Relaxed structures from a DFT study of interstitial Zn at the Ga core of the Lomer edge dislocation in GaP (F-43m)

They can include metastable forms and reference structures, such as a clean host or a free molecule. Learned potentials proposed many of the starting structures, and made any amorphous part.

The defect in the dipole's cell (Ga280P280Zn), relaxed in r2SCAN:
561
Lattice="19.1433 -19.3605 -1.9294 19.1434 19.3605 1.9258 0 0 15.4207" pbc="T T T"
Ga 15.263 -0.908 -0.065
Ga 19.094 -17.302 -0.002
P 17.311 -15.859 -0.002
P 21.06 -15.899 -0.002
Ga 19.635 -11.764 -0.002
Ga 23.463 -11.792 -0.002
Ga 15.894 -11.66 -0.001
Ga 12.137 -11.495 -0.001
P 21.572 -10.379 -0.003
P 25.456 -10.43 -0.003
P 17.805 -10.327 -0.002
P 10.201 -10.24 -0.001
P 14.067 -10.248 -0.001
Ga 8.296 -6.396 0.001
Ga 12.122 -6.4 -0.001
Ga 15.88 -6.307 -0.003
Ga 19.612 -6.234 -0.004
Ga 23.456 -6.206 -0.003
Ga 27.383 -6.13 -0.003
Ga 31.32 -6.135 -0.003
P 10.21 -5.145 0.001
P 6.468 -4.995 0.004
P 13.965 -5.02 -0.002
P 17.687 -4.862 -0.008
P 21.483 -4.831 -0.004
P 25.365 -4.774 -0.003
P 33.341 -4.776 -0.003
P 29.353 -4.661 -0.003
Ga 11.491 -1.157 0.014
Ga 9.031 -1.108 0.027
Ga 5.285 -0.786 -0.007
Ga 1.436 -0.717 -0.004
Ga 19.013 -0.734 -0.004
Ga 22.867 -0.676 -0.004
Ga 35.85 -0.672 -0.005
Ga 26.798 -0.577 -0.003
Ga 31.911 -0.576 -0.004
P 18.755 -18.65 1.929
Ga 17.554 -14.502 1.927
Ga 21.346 -14.544 1.929
P 23.344 -13.172 1.935
P 19.506 -13.125 1.929
P 15.816 -12.982 1.928
Ga 14.063 -8.956 1.927
Ga 17.819 -8.99 1.927
Ga 21.594 -8.996 1.927
Ga 25.469 -9.008 1.93
Ga 29.343 -9.039 1.927
Ga 10.204 -8.949 1.927
P 8.271 -7.688 1.927
P 12.139 -7.691 1.927
P 15.945 -7.618 1.927
P 19.693 -7.594 1.927
P 23.523 -7.604 1.927
P 27.415 -7.565 1.926
Ga 10.22 -3.864 1.927
Ga 6.594 -3.675 1.927
Ga 13.87 -3.712 1.927
Ga 17.519 -3.518 1.926
Ga 21.316 -3.46 1.926
Ga 25.242 -3.377 1.925
Ga 33.472 -3.377 1.925
Ga 29.356 -3.229 1.925
P 8.482 -2.387 1.926
P 11.988 -2.43 1.927
P 15.576 -2.177 1.926
P 4.905 -2.119 1.927
P 19.328 -2.083 1.926
P 23.174 -2.038 1.926
P 35.544 -2.035 1.924
P 27.167 -1.929 1.925
P 31.545 -1.929 1.925
Ga 13.124 1.523 1.926
Ga 7.463 1.883 1.927
Ga 3.716 2.021 1.928
Zn 10.889 2.009 1.925
Ga 16.675 1.987 1.925
Ga 20.457 2.049 1.926
Ga 24.204 2.119 1.926
Ga 34.493 2.12 1.924
Ga 27.704 2.579 1.925
Ga 30.991 2.58 1.925
P 14.635 3.299 1.926
P 5.704 3.39 1.927
P 18.473 3.441 1.926
P 9.267 3.494 1.927
P 22.235 3.5 1.926
P 25.77 3.782 1.925
P 32.924 3.782 1.925
P 29.347 4.13 1.925
Ga 12.123 7.396 1.927
Ga 8.221 7.454 1.927
Ga 16.063 7.548 1.926
Ga 19.907 7.595 1.926
Ga 23.651 7.702 1.925
Ga 27.409 7.866 1.925
P 10.192 8.878 1.927
P 14.053 8.885 1.926
P 17.962 8.969 1.926
P 21.74 9.036 1.926
P 25.479 9.114 1.926
Ga 16.102 13.145 1.926
Ga 19.961 13.142 1.926
Ga 23.693 13.074 1.927
P 18.08 14.531 1.926
P 21.894 14.527 1.925
P 6.468 -4.994 3.85
Ga 11.491 -1.156 3.84
Ga 9.031 -1.108 3.826
Ga 14.277 4.677 3.838
P 12.131 5.925 3.836
Ga 19.147 -17.3 3.854
P 17.348 -15.863 3.854
P 21.157 -15.915 3.854
Ga 19.637 -11.762 3.857
Ga 23.464 -11.787 3.864
Ga 15.895 -11.66 3.856
Ga 12.138 -11.495 3.855
P 21.572 -10.377 3.859
P 25.447 -10.413 3.875
P 17.806 -10.326 3.856
P 10.202 -10.24 3.855
P 14.067 -10.248 3.855
Ga 8.296 -6.396 3.853
Ga 12.122 -6.4 3.854
Ga 15.88 -6.306 3.856
Ga 19.612 -6.233 3.856
Ga 23.457 -6.205 3.856
Ga 27.384 -6.13 3.855
Ga 31.322 -6.135 3.852
P 10.21 -5.145 3.853
P 13.965 -5.02 3.855
P 17.687 -4.861 3.86
P 21.484 -4.83 3.856
P 25.366 -4.773 3.854
P 33.342 -4.776 3.853
P 29.354 -4.661 3.853
Ga 15.263 -0.907 3.917
Ga 5.285 -0.786 3.862
Ga 1.436 -0.717 3.859
Ga 19.012 -0.732 3.855
Ga 22.867 -0.676 3.854
Ga 35.85 -0.672 3.853
Ga 26.798 -0.577 3.853
Ga 31.911 -0.576 3.853
P 13.255 0.354 3.929
P 7.36 0.523 3.855
P 16.989 0.636 3.859
P 3.468 0.663 3.859
P 20.823 0.705 3.856
P 24.683 0.787 3.854
P 34.027 0.786 3.853
P 28.232 1.299 3.853
P 30.47 1.299 3.853
Ga 10.023 4.57 3.938
Ga 6.066 4.74 3.869
Ga 18.18 4.803 3.851
Ga 21.986 4.857 3.853
Ga 25.661 5.102 3.853
Ga 33.027 5.102 3.853
Ga 29.344 5.375 3.853
P 8.127 6.079 3.908
P 16.153 6.149 3.852
P 20.025 6.228 3.855
P 23.725 6.378 3.854
P 27.415 6.584 3.854
P 31.273 6.584 3.853
Ga 14.067 10.322 3.852
Ga 17.958 10.361 3.853
Ga 21.738 10.378 3.853
Ga 25.489 10.407 3.853
P 16.02 11.739 3.853
P 12.137 11.788 3.854
P 19.864 11.773 3.853
P 23.614 11.754 3.853
Ga 18.261 15.906 3.854
Ga 22.084 15.884 3.853
P 20.256 17.295 3.853
P 10.184 2.972 5.746
P 18.774 -18.646 5.782
Ga 17.571 -14.502 5.781
Ga 21.381 -14.547 5.781
P 23.391 -13.196 5.781
P 19.53 -13.134 5.781
P 15.827 -12.986 5.782
Ga 14.061 -8.956 5.783
Ga 17.819 -8.99 5.784
Ga 21.595 -8.994 5.787
Ga 25.467 -9.002 5.797
Ga 10.203 -8.949 5.782
P 8.271 -7.686 5.782
P 12.137 -7.69 5.782
P 15.944 -7.62 5.784
P 19.693 -7.594 5.786
P 23.521 -7.599 5.79
P 27.419 -7.566 5.784
Ga 10.21 -3.857 5.774
Ga 6.595 -3.675 5.77
Ga 13.852 -3.714 5.783
Ga 17.527 -3.532 5.806
Ga 21.31 -3.455 5.782
Ga 25.24 -3.375 5.782
Ga 33.473 -3.377 5.781
Ga 29.356 -3.227 5.781
P 8.472 -2.375 5.754
P 11.976 -2.421 5.777
P 15.578 -2.203 5.836
P 4.904 -2.121 5.787
P 19.319 -2.078 5.786
P 23.169 -2.036 5.783
P 35.545 -2.035 5.781
P 27.165 -1.928 5.781
P 31.546 -1.929 5.781
Ga 12.679 1.775 5.756
Ga 7.828 1.851 5.774
Ga 3.853 2.015 5.782
Ga 16.578 1.992 5.774
Ga 20.415 2.055 5.779
Ga 24.187 2.121 5.781
Ga 34.514 2.122 5.78
Ga 27.701 2.58 5.78
Ga 30.998 2.58 5.78
P 5.953 3.339 5.782
P 14.474 3.326 5.78
P 18.402 3.44 5.781
P 22.208 3.498 5.782
P 25.762 3.78 5.781
P 32.937 3.779 5.78
P 29.349 4.127 5.78
Ga 12.132 7.389 5.768
Ga 8.208 7.482 5.82
Ga 16.065 7.548 5.777
Ga 19.908 7.596 5.782
Ga 23.651 7.702 5.781
Ga 27.409 7.866 5.781
P 10.197 8.878 5.785
P 14.056 8.885 5.776
P 17.963 8.97 5.781
P 21.74 9.037 5.781
P 25.48 9.114 5.781
Ga 16.102 13.144 5.781
Ga 19.962 13.143 5.781
Ga 23.693 13.074 5.779
P 18.08 14.53 5.782
P 21.894 14.527 5.781
Ga 19.157 -17.298 7.709
P 17.355 -15.863 7.708
P 21.17 -15.915 7.708
Ga 19.648 -11.767 7.708
Ga 23.487 -11.802 7.707
Ga 15.899 -11.662 7.709
Ga 12.138 -11.496 7.709
P 25.486 -10.453 7.708
P 21.589 -10.39 7.707
P 14.069 -10.251 7.709
P 17.813 -10.333 7.709
P 10.202 -10.241 7.709
Ga 8.293 -6.393 7.708
Ga 12.112 -6.399 7.709
Ga 15.872 -6.307 7.711
Ga 19.612 -6.236 7.717
Ga 23.449 -6.194 7.709
Ga 27.386 -6.128 7.709
Ga 31.324 -6.133 7.708
P 10.203 -5.136 7.705
P 6.467 -4.99 7.701
P 13.955 -5.022 7.711
P 17.684 -4.87 7.727
P 21.475 -4.824 7.711
P 25.365 -4.771 7.709
P 33.343 -4.776 7.708
P 29.356 -4.659 7.708
Ga 9.004 -1.163 7.705
Ga 11.428 -1.185 7.706
Ga 5.315 -0.778 7.71
Ga 15.125 -0.809 7.715
Ga 1.455 -0.712 7.711
Ga 18.969 -0.722 7.708
Ga 22.847 -0.672 7.709
Ga 35.86 -0.67 7.707
Ga 26.791 -0.575 7.708
Ga 31.915 -0.574 7.708
P 7.416 0.528 7.705
P 13.018 0.5 7.717
P 3.504 0.671 7.712
P 16.919 0.658 7.711
P 20.788 0.711 7.709
P 24.668 0.788 7.709
P 34.037 0.788 7.708
P 28.23 1.3 7.708
P 30.47 1.298 7.708
Ga 10.198 4.434 7.695
Ga 6.136 4.723 7.71
Ga 14.271 4.709 7.709
Ga 18.173 4.808 7.708
Ga 21.982 4.858 7.709
Ga 25.66 5.102 7.708
Ga 33.035 5.101 7.708
Ga 29.347 5.374 7.708
P 8.234 5.974 7.705
P 12.164 5.951 7.703
P 16.158 6.154 7.708
P 20.022 6.227 7.709
P 23.724 6.377 7.709
P 27.416 6.583 7.708
P 31.277 6.581 7.708
Ga 10.208 10.32 7.712
Ga 14.068 10.32 7.707
Ga 17.959 10.361 7.708
Ga 21.739 10.379 7.708
Ga 25.49 10.409 7.708
P 16.021 11.738 7.708
P 12.14 11.789 7.71
P 19.865 11.774 7.709
P 23.615 11.756 7.706
Ga 18.26 15.904 7.711
Ga 22.083 15.882 7.711
P 20.257 17.294 7.712
P 18.774 -18.646 9.635
Ga 17.571 -14.502 9.636
Ga 21.382 -14.548 9.635
P 23.391 -13.196 9.634
P 19.53 -13.134 9.635
P 15.827 -12.987 9.636
Ga 14.057 -8.957 9.636
Ga 17.817 -8.993 9.634
Ga 21.6 -9.002 9.63
Ga 25.468 -9.003 9.619
Ga 10.2 -8.949 9.636
P 8.27 -7.683 9.637
P 12.132 -7.689 9.636
P 15.941 -7.623 9.635
P 19.698 -7.606 9.634
P 23.522 -7.601 9.627
P 27.419 -7.566 9.632
Ga 10.205 -3.863 9.637
Ga 6.582 -3.693 9.637
Ga 13.841 -3.715 9.637
Ga 17.487 -3.495 9.636
Ga 21.297 -3.452 9.637
Ga 25.234 -3.373 9.635
Ga 33.474 -3.376 9.636
Ga 29.355 -3.227 9.636
P 8.455 -2.401 9.637
P 11.97 -2.421 9.637
P 4.912 -2.116 9.638
P 15.516 -2.145 9.636
P 19.3 -2.069 9.637
P 23.157 -2.034 9.636
P 35.549 -2.033 9.635
P 27.16 -1.927 9.636
P 31.547 -1.928 9.635
Ga 7.847 1.838 9.637
Ga 12.569 1.829 9.637
Ga 3.873 2.019 9.638
Ga 16.546 2.008 9.636
Ga 20.401 2.058 9.636
Ga 24.181 2.122 9.636
Ga 34.519 2.123 9.635
Ga 27.7 2.58 9.635
Ga 30.998 2.58 9.635
P 10.201 2.978 9.637
P 5.976 3.337 9.637
P 14.437 3.325 9.637
P 18.386 3.44 9.637
P 22.2 3.497 9.636
P 25.759 3.779 9.636
P 32.939 3.778 9.635
P 29.349 4.127 9.635
Ga 8.261 7.409 9.637
Ga 12.142 7.398 9.637
Ga 16.069 7.55 9.637
Ga 19.909 7.596 9.637
Ga 23.652 7.703 9.636
Ga 27.41 7.866 9.635
P 10.205 8.871 9.637
P 14.063 8.889 9.637
P 17.966 8.971 9.637
P 21.742 9.038 9.636
P 25.481 9.115 9.636
Ga 16.102 13.142 9.637
Ga 19.962 13.142 9.637
Ga 23.695 13.075 9.632
P 18.08 14.529 9.638
P 21.894 14.527 9.638
P 25.448 -10.415 11.541
P 17.686 -4.872 11.544
Ga 19.147 -17.3 11.564
P 17.348 -15.863 11.563
P 21.157 -15.915 11.562
Ga 19.637 -11.763 11.56
Ga 23.465 -11.79 11.552
Ga 15.894 -11.66 11.563
Ga 12.136 -11.495 11.564
P 21.573 -10.381 11.558
P 17.805 -10.329 11.562
P 10.201 -10.239 11.564
P 14.065 -10.249 11.563
Ga 8.293 -6.394 11.566
Ga 12.112 -6.4 11.565
Ga 15.873 -6.309 11.562
Ga 19.614 -6.239 11.554
Ga 23.455 -6.206 11.559
Ga 27.383 -6.131 11.56
Ga 31.321 -6.135 11.562
P 10.204 -5.137 11.569
P 6.467 -4.991 11.574
P 13.956 -5.023 11.563
P 21.48 -4.831 11.56
P 25.364 -4.773 11.561
P 33.342 -4.777 11.562
P 29.354 -4.661 11.562
Ga 9.004 -1.163 11.569
Ga 11.428 -1.185 11.568
Ga 5.316 -0.778 11.565
Ga 15.125 -0.81 11.558
Ga 1.455 -0.712 11.565
Ga 18.969 -0.723 11.565
Ga 22.847 -0.672 11.564
Ga 35.86 -0.67 11.562
Ga 26.791 -0.575 11.563
Ga 31.915 -0.574 11.563
P 7.417 0.529 11.57
P 13.018 0.5 11.556
P 3.504 0.671 11.564
P 16.919 0.658 11.562
P 20.788 0.711 11.563
P 24.668 0.788 11.563
P 34.036 0.788 11.562
P 28.23 1.299 11.563
P 30.47 1.299 11.563
Ga 10.198 4.434 11.579
Ga 6.136 4.723 11.564
Ga 14.271 4.709 11.565
Ga 18.173 4.808 11.565
Ga 21.982 4.859 11.564
Ga 25.66 5.102 11.563
Ga 33.034 5.101 11.562
Ga 29.347 5.374 11.563
P 8.234 5.974 11.569
P 12.164 5.951 11.57
P 16.158 6.154 11.565
P 20.022 6.227 11.564
P 23.724 6.377 11.563
P 27.416 6.583 11.563
P 31.277 6.582 11.562
Ga 10.209 10.32 11.563
Ga 14.068 10.319 11.567
Ga 17.959 10.36 11.565
Ga 21.742 10.381 11.563
Ga 25.49 10.41 11.563
P 16.021 11.737 11.566
P 12.141 11.789 11.564
P 19.865 11.773 11.564
P 23.617 11.76 11.563
Ga 18.264 15.906 11.564
Ga 22.088 15.886 11.564
P 20.263 17.298 11.564
P 15.579 -2.204 13.436
P 18.755 -18.65 13.489
Ga 17.554 -14.502 13.491
Ga 21.346 -14.545 13.488
P 23.344 -13.174 13.482
P 19.506 -13.125 13.488
P 15.816 -12.983 13.491
Ga 14.061 -8.957 13.491
Ga 17.818 -8.991 13.49
Ga 21.594 -8.997 13.488
Ga 25.469 -9.009 13.485
Ga 29.343 -9.04 13.488
Ga 10.203 -8.949 13.493
P 8.271 -7.686 13.493
P 12.136 -7.69 13.492
P 15.944 -7.621 13.49
P 19.692 -7.595 13.487
P 23.522 -7.604 13.488
P 27.415 -7.565 13.489
Ga 10.21 -3.858 13.5
Ga 6.595 -3.675 13.505
Ga 13.852 -3.715 13.49
Ga 17.528 -3.534 13.466
Ga 21.312 -3.459 13.488
Ga 25.239 -3.376 13.489
Ga 33.472 -3.378 13.489
Ga 29.355 -3.229 13.489
P 8.473 -2.376 13.52
P 11.977 -2.421 13.497
P 4.904 -2.121 13.489
P 19.321 -2.081 13.485
P 23.169 -2.038 13.488
P 35.545 -2.035 13.488
P 27.165 -1.929 13.489
P 31.545 -1.929 13.489
Ga 12.68 1.774 13.517
Ga 7.828 1.851 13.501
Ga 3.853 2.015 13.494
Ga 16.579 1.992 13.498
Ga 20.415 2.055 13.493
Ga 24.187 2.121 13.492
Ga 34.514 2.122 13.489
Ga 27.701 2.58 13.49
Ga 30.997 2.58 13.49
P 10.183 2.972 13.527
P 5.953 3.339 13.492
P 14.474 3.326 13.493
P 18.402 3.44 13.492
P 22.208 3.498 13.491
P 25.762 3.78 13.49
P 32.937 3.779 13.49
P 29.349 4.127 13.49
Ga 12.133 7.388 13.506
Ga 8.209 7.481 13.455
Ga 16.066 7.547 13.496
Ga 19.909 7.597 13.491
Ga 23.652 7.703 13.49
Ga 27.409 7.866 13.49
P 10.197 8.877 13.489
P 14.056 8.884 13.497
P 17.964 8.97 13.493
P 21.742 9.039 13.49
P 25.48 9.116 13.49
Ga 16.102 13.144 13.492
Ga 19.962 13.142 13.491
Ga 23.695 13.075 13.495
P 18.08 14.53 13.491
P 21.894 14.526 13.49
P 13.256 0.353 15.344
Ga 10.023 4.57 15.335
P 7.36 0.523 15.42
P 16.99 0.635 15.413
P 3.468 0.663 15.417
P 20.824 0.705 15.416
P 24.683 0.786 15.417
P 34.027 0.786 15.416
P 28.232 1.299 15.417
P 30.47 1.299 15.418
Ga 6.066 4.739 15.407
Ga 14.277 4.677 15.435
Ga 18.18 4.804 15.422
Ga 21.986 4.858 15.419
Ga 25.66 5.102 15.418
Ga 33.027 5.101 15.417
Ga 29.344 5.375 15.418
P 12.131 5.925 15.438
P 8.127 6.079 15.366
P 16.153 6.148 15.422
P 20.025 6.229 15.418
P 23.725 6.378 15.417
P 27.415 6.584 15.418
P 31.273 6.584 15.417
Ga 14.067 10.321 15.422
Ga 17.958 10.36 15.42
Ga 21.738 10.378 15.419
Ga 25.49 10.408 15.419
P 16.02 11.739 15.42
P 12.137 11.788 15.42
P 19.864 11.773 15.419
P 23.614 11.755 15.421
Ga 18.26 15.905 15.418
Ga 22.083 15.882 15.416
P 20.257 17.294 15.416
